Computed values

PBEsol gives Cd on the Ga site in GaIn2Sb3 [C2/m] (1 in 4) a substitution energy of 0.07 eV.
PBEsol gives Cl on the Se site (site 2 of 4) in Zn7S3Se4 [R3m] (1 in 12) a substitution energy of 1.24 eV.
PET-MAD-S 1.6 (machine-learned potential) predicts that Mo on the Zr site in ZrB2 [P-3m1] (1 in 18) has a substitution energy of 2.21 eV.
PET-OMat-S (machine-learned potential) predicts that Ag substituting for Mn in B2 NiMn [Pm-3m] (1 in 16) has a substitution energy of 0.72 eV.
r2SCAN predicts that Al on the Ge site (next to 2 Ge, 3 Si and 5 W) in MoW4Ge5Si5 [P1] (1 in 10) has a substitution energy of -0.80 eV.
PBEsol predicts that Co on the Al site in 3R-AlCuO2 (1 in 16) has a substitution energy of 4.74 eV.
MACE-MPA-0 (machine-learned potential) gives Hf on the vanadium site in VZrGe [I4/mmm] (1 in 10) a substitution energy of -0.07 eV.
PBEsol gives Gd on the Y site in AlB2-type YB2 (1 in 18) a substitution energy of 0.28 eV.
r2SCAN gives Hf on the Zr site in AlNiZr [P-62m] (1 in 9) a substitution energy of 0.01 eV.
r²SCAN+SOC predicts that Nb on the Ta site in RhTaSi [Pnma] (1 in 8) (remark: doubtful: it includes the strain energy of another functional's geometry) has a substitution energy of -0.15 eV.
PBEsol predicts that Co on the Fe site (site 3 of 5) in Fe10O11 [P-1] (1 in 20) (remark: not the ground state) has a substitution energy of 0.62 eV.
PBEsol predicts that Ge on the P site (site 1 of 2) in Ga3PAsSb [P3m1] (1 in 8) has a substitution energy of 0.66 eV.
TM predicts that Sn on the Al site in AlWNb2C2 [P63mc] (1 in 8) (remark: doubtful: it includes the strain energy of another functional's geometry) has a substitution energy of 0.49 eV.
HSE06+D3(BJ) gives Bi on the Se site (site 3 of 6) in MoWNbSe6 [Cm] (1 in 18) (remark: doubtful: it includes the strain energy of another functional's geometry) a substitution energy of 2.16 eV.
PBEsol predicts that Hg on the Ag site (site 1 of 3) in InAg4Y3S8 [C2/m] (1 in 8) (remark: doubtful) has a substitution energy of 0.52 eV.
PBEsol predicts that S on the P site in CdGeP2 chalcopyrite (1 in 16) has a substitution energy of 0.15 eV.